Q: What does r²SCAN+rVV10 give for cubic Rb2NiPtCl6 in Fm-3m?
A: The magnetic moment is 0.0 μB per atom.

Q: What does r²SCANh give for tetragonal LiAlSn2P4 in I-4?
A: The calculated Eg^dir is 2.11 eV, the density is 3.60 g/cm^3 and the ΔE vs. competing phases is 13 meV/atom.

Q: What does r²SCANh give for α-PbF2 in Pnma?
A: The formation energy per atom is -2.6 eV atom⁻¹.
In the lab, it shows a formation enthalpy of -677 kJ/mol (orthorhombic, 298 K).

Task: estimate the r²SCAN+U result for tetragonal Mn2SnO6 in P42/mnm.
Answer: density 5.88 g/cm^3 and ΔE vs. competing phases 45 meV/atom

Task: estimate the an optimally tuned hybrid with spin-orbit coupling result for trigonal Li2BaW2O8 in P321.
Answer: calculated E_gap 8.3 eV

Task: estimate the r²SCAN result for L21 Cu2MnSn.
Answer: formation energy per atom 0.0 eV atom⁻¹

Task: estimate the HSE result for orthorhombic NaTaB2O6 in Pmn21.
Answer: calculated Eg^dir 5.89 eV, density 3.91 g/cm^3 and ΔE vs. competing phases 24 meV/atom

Task: estimate the r²SCAN+rVV10 result for tetragonal K2NaInBi2 in P-4m2.
Answer: bulk modulus 21 GPa

Q: What does r²SCAN give for BaNi2P2 in I4/mmm?
A: The formation energy per atom is -0.9 eV atom⁻¹.

Task: estimate the r²SCAN result for EuGa2Te4 in Cccm.
Answer: formation energy per atom -0.9 eV atom⁻¹

Task: estimate the r²SCAN result for rhombohedral UIrO6 in R-3.
Answer: magnetic moment 0.0 μB per atom

Task: estimate the RPBE result for Cs3Ag2O4 in Cmcm (compare: mixture).
Answer: electronic band gap from the Hammer–Hansen–Nørskov (RPBE) functional 0.47 eV